Simulation summary

Q: What does r2SCAN give for GeSi11C2 (space group R3m, No. 160) (uniaxial [0001] strain of -0.8%)?
A: The mean transverse strain is 0.172 %.

Q: What does PBEsol give for Cd2Hg2SeTe3 (space group R3m)?
A: The formation energy is -0.29 eV per atom.

Q: What does HSE06 give for ScNi5 (space group F-43m) (+1.6% biaxial strain in the (111) plane, other dimensions held)?
A: The lowest optical phonon at the zone centre (negative if imaginary) is 103.3 cm⁻¹.

Q: What does BEEF-vdW give for AuGeSb (space group P213)?
A: The volume is 23.8 Å³ per atom.

Task: estimate the optB88-vdW result for La6Al3Ga2Ge (space group C2, No. 5).
Answer: density of states within about 0.4 eV of the Fermi level 1.050 states/eV per atom

Q: What does r2SCAN give for Pd5Ge (space group R32, No. 155)?
A: The volume is 14.8 Å³ per atom.

Task: estimate the HSE06 result for NaLuO2 (space group P63/mmc) (+1% uniaxial strain along [1-100]).
Answer: calculated smallest direct gap 5.254 eV

Q: What does LDA+U give for MnPtCl6 (space group R-3)?
A: The magnetic moment is 0.00 μB per atom.

Task: estimate the PBEsol result for Ti2Cu3Ga (space group R-3m, No. 166) (in the Sc2Cu3Ga lattice).
Answer: magnetic moment 0.47 μB per atom

Task: estimate the rev-vdW-DF2 result for ZrNbMn2 (space group P4/mmm, No. 123).
Answer: calculated band gap 0.00 eV

Q: What does SevenNet-0 (machine-learned potential) give for Ta3Co2Rh3 (space group Cmmm, No. 65)?
A: The bulk modulus is 210 GPa.

Q: What does PBEsol give for BaMg4Ga2Al (space group P4/mmm)?
A: The lowest optical phonon at the zone centre (negative if imaginary) is 79.46 cm⁻¹.

Task: estimate the PBEsol result for HfTiMnCo (space group P4mm, No. 99) (remark: without LO-TO splitting).
Answer: highest zone-center phonon 308 cm⁻¹

Q: What does HSE06 give for AgNi2Ga (space group P4/mmm, No. 123)?
A: The volume is 12.9 Å³ per atom.

Task: estimate the HISS+SOC result for Sr3NF3 (space group P21/m).
Answer: volume 18.5 Å³ per atom

Q: What does SevenNet-l3i5+D3(BJ) (machine-learned potential) give for Sn2OFI (space group Cmme, No. 67)?
A: The bulk modulus is 35 GPa.